First-principles data

Zn2STe in No. 160 by DFT-r2SCAN -> lattice parameter a 4.074 Å, lattice constant c 19.97 Å, D_calc 5.039 g cm⁻³, average distance from each atom to its closest neighbor 2.414 Å, separation of the closest pair of atoms 2.321 Å
Na2Li2SrP2 in No. 166 by SCAN+rVV10 (remark: doubtful) -> hole eff. mass (directional harmonic avg.) 0.484 mₑ
ScRh2Pt in No. 123, Ti dopant on a Sc site, 1 of 8 replaced by DFT-HSE06 (remark: doubtful: it includes the strain energy of another functional's geometry) -> energy of substitution 0.1 eV
MgScIr2Ga2 in No. 164, (11-20) slab, 8.7-Å-thick slab by HSE12 (remark: doubtful: it includes the strain energy of another functional's geometry) -> specific surface energy 1.8 J/m2
Pd2CuAl3 in No. 123, (101) slab, 8.6-Å-thick slab by PET-MAD-S 1.6 (machine-learned potential) -> specific surface energy 1.8 J/m2
CrAl4 in No. 87 by r²SCAN+SOC -> density of states within about 0.2 eV of the Fermi energy 0.355 states/eV per atom, highest spin moment of any atom 0.726 μ_B, max. abs. orbital moment on a single atom 0.003 μ_B
ZrNbSi2Bi2 in P4mm by DFT-r2SCAN -> lattice parameter a 3.769 Å, lattice constant c 8.682 Å, D_calc 8.865 g cm⁻³, average distance from each atom to its closest neighbor 2.793 Å, average bond length from Nb to its 9 closest atoms 2.880 Å
GaAl6P3As4 in No. 44, neutral Al monovacancy (site 1 of 6), periodic cell with 28 atoms by DFT (LDA) -> calculated maximum bandgap in the neighbourhood of the Fermi energy 0.709 eV, calculated occupied-unoccupied gap 0.000 eV
La2Au4ZnGa3 in No. 21, Zr dopant on a La site, 1 of 6 replaced by SG4 -> density of states within about 0.4 eV of the Fermi energy 0.557 states/eV per atom
Zr3Fe2Rh in No. 123, (110) slab, 9.0-Å-thick slab by r²SCAN+rVV10 (remark: doubtful: it includes the strain energy of another functional's geometry) -> specific surface energy 2.1 J/m2
TiTaAl in No. 194, (10-10) slab, 15.8-Å-thick slab by PET-OMat-S (machine-learned potential) -> specific surface energy 2.2 J/m2
Pt2PdGe4 in No. 166, (11-20) slab, 7.9-Å-thick slab by DFT-PBEsol -> WF 4.7 eV
Zr2VCN2 in No. 156 by OFR2 -> density of states within about 0.4 eV of the Fermi energy 0.437 states/eV per atom
antifluorite potassium hexabromoiridate(IV), (111) slab, 5.9-Å-thick slab by r²SCAN+SOC -> WF 5.9 eV
ThBi in No. 74, Ge dopant on a Bi site (next to 4 Bi and 8 Th), 1 of 16 replaced by DFT-r2SCAN -> density of states within about 0.4 eV of the Fermi energy 0.893 states/eV per atom
Sr2AlTe4 in No. 11 by DFT-r2SCAN -> D_calc 4.944 g cm⁻³, average distance from each atom to its closest neighbor 2.822 Å, lattice parameter a 8.004 Å, unit cell dimension b 6.665 Å, lattice constant c 9.390 Å, ∠(a, c) of the conventional cell 107.1 degrees
Ag2GeS2Te in No. 44, (100) slab, 6.2-Å-thick slab by HISS -> calculated band-gap energy 1.7 eV
Sc2PtPd in No. 225, neutral Pd-on-Pt antisite, periodic cell with 32 atoms by optB88-vdW -> density of states within about 0.4 eV of the Fermi energy 0.698 states/eV per atom
Sc3As2Se in C2/m, Sn substituting for As, 1 in 10 by r²SCAN+D3(BJ) -> energy of substitution 2.3 eV
ZrSeTe in P63mc, sheet, 2 layers by rVV10 -> density of states within about 0.2 eV of the Fermi energy 0.262 states/eV per atom
Ba2AgSbO6 in No. 87 by HSE03 -> calculated band-gap energy 1.9 eV
AgInPtO4 in No. 74, Ni dopant on an Ag site, 1 of 4 replaced by DFT-HSE06 (remark: doubtful: the moment doesn't fit the electron count, so bands are partly filled on this k-mesh) -> calculated maximum bandgap in the neighbourhood of the Fermi energy 1.416 eV, calculated occupied-unoccupied gap 0.000 eV, total spin magnetic moment of the cell 1.667 μ_B, highest spin moment of any atom 1.708 μ_B
Li2AlPt3Pd6 in No. 12 by PET-OMAD-S (machine-learned potential) -> mean atomic volume 14 Å3/atom
RbInP in C2/m by optPBE-vdW -> effective mass of electrons 0.33 mₑ